First-principles data

WSrN₃ in P1 was studied in r2SCAN, where its hydrostatic pressure coefficient of the energy gap equals 21.9 meV/GPa, its calculated change in band gap per unit volumetric strain equals -2.26 eV, its calculated direct-gap volume deformation potential aV equals -1.45 eV and its bulk modulus B equals 103 GPa.
Al₃AcCaO₇ in Cmm2 was studied in r2SCAN, where its avg. Bader vol. (Ca) equals 12.6 Å3, its avg. Bader vol. (Al) equals 3.5 Å3, its avg. Bader vol. (Ac) equals 21.5 Å3 and its avg. Bader vol. (O) equals 16.7 Å3.